V2TiBaO8(10-10) surface [P-3m1], film 14.3 angstroms in thickness; SevenNet-0 (machine-learned potential); γ_surf: 1.0 J/m2
Cd4S3Te [Cm]; PBE0; strong optical absorption onset E_onset at 10 μm⁻¹: 3.606 eV; reflectance at 589 nm: 16.91 %; real refractive index (589 nm): 2.395; imaginary part of the refractive index at 589 nm: 0.064; real refractive index (193 nm): 2.674; imaginary part of the refractive index at 193 nm: 1.335
Zn2CdSTe2 [C222], Cd_Zn (q = 0) defect, pure-element reservoirs, 24-atom supercell; DFT-r2SCAN; formation enthalpy: -0.1 eV
InSnBi [P3m1], (11-20) surface, 3.4 Å film; HSE12s; calculated E_g: 0.0 eV
VNb4C5 [C2/m], S_C defect (next to 4 Nb and 2 V), substitution level 1/15; vdW-DF3-opt2; DOS near E_F (about ±0.4 eV): 0.423 states/eV per atom
AuAsTe [Cm], (010) surface, 8.0 Å film; mBEEF; DOS near E_F (about ±0.2 eV): 0.325 states/eV per atom
NiAs-type titanium monoselenide, Sb_Ti defect, substitution level 1/18; vdW-DF-cx (remark: doubtful: it includes the strain energy of another functional's geometry); energy of substitution: 3.9 eV
GaIn5As5Sb [Cm], Li_i (q = 0) defect, pure-element reservoirs, 36-atom supercell; DFT-PBEsol (remark: doubtful); formation enthalpy: -0.4 eV
Mn4WNb5(101) surface [P4/mmm], film 12.0 angstroms in thickness; DFT-r2SCAN; γ_surf: 2.4 J/m2
beta-ditantalum nitride, W_Ta defect, substitution level 1/18; DFT-PBEsol; DOS near E_F (about ±0.4 eV): 0.405 states/eV per atom
ScMnGe [I4/mmm], (001) surface, 13.4 Å film; DFT (LDA); DOS near E_F (about ±0.2 eV): 0.835 states/eV per atom; spin polarization ratio near the Fermi energy: -29.41 %; largest local magnetic moment (spin contribution): 1.512 μ_B
SnCuAg2Se4(100) surface [I-4], film 8.8 angstroms in thickness; DFT-r2SCAN; mean nearest-neighbour distance: 2.468 Å; extent of the slab's atomic coordinates along the surface normal: 9.225 Å; minimum atomic pair distance r_min: 2.370 Å
FeRbS2O8 [P-3], F_O defect (4-fold site), substitution level 1/24; OFR2 (remark: not the ground state); net spin magnetisation per cell: 14 μ_B; largest local magnetic moment (spin contribution): 3.936 μ_B
TaCuZn2, (110) film, about 8 Å thick, with Au for the outermost Cu; DFT-PBEsol; DOS near E_F (about ±0.2 eV): 0.381 states/eV per atom
AlCuNi(010) surface [Cmcm], film 11.7 angstroms in thickness; DFT-HSE06 (remark: doubtful: it includes the strain energy of another functional's geometry); γ_surf: 2.1 J/m2
Cs2Po5 [C2/m]; DFT-PBEsol (remark: without LO-TO splitting); ω_max(Γ): 88 cm^-1
SnAu2BaS4 [I222]; DD-RSH-CAM; calculated E_g: 2.3 eV
Ti3MgC [Pm-3m], Sn_Mg defect, substitution level 1/8; DFT-PBEsol; DOS near E_F (about ±0.4 eV): 0.635 states/eV per atom
AlCoRuNb [P4mm], Co_Ru (q = 0) defect (next to 4 Al, 1 Co, 4 Nb and 5 Ru), supercell of 48 atoms; r2SCAN+rVV10 (remark: not the ground state); DOS near E_F (about ±0.4 eV): 0.475 states/eV per atom; spin polarization ratio near the Fermi energy: 38.06 %; net spin magnetisation per cell: 15.14 μ_B; largest local magnetic moment (spin contribution): 1.712 μ_B
MgBi2O6 [P42/mnm], Re substituting for Bi, 1 in 8; DFT-PBEsol; energy of substitution: -3.8 eV
V5Ru2Fe [I4/mmm], (100) surface, 4.1 Å film; DFT-PBEsol; DOS near E_F (about ±0.2 eV): 1.284 states/eV per atom
ordered GaAs0.6Sb0.4 [Cm], V_Ga (q = 0) defect (next to 4 As), pure-element reservoirs, 30-atom supercell; DFT (LDA) (remark: doubtful: it includes the strain energy of another functional's geometry); formation enthalpy: 3.1 eV
InNi2Y [R-3m]; OFR2; DOS near E_F (about ±0.2 eV): 0.642 states/eV per atom; average v_F: 4.752 10⁵ m/s
Pt3In8Ga [Pm-3m], neutral In-on-Pt antisite, 24-atom cell, from the pure elements; DFT-HSE06 (remark: doubtful: it includes the strain energy of another functional's geometry); formation enthalpy: 2.4 eV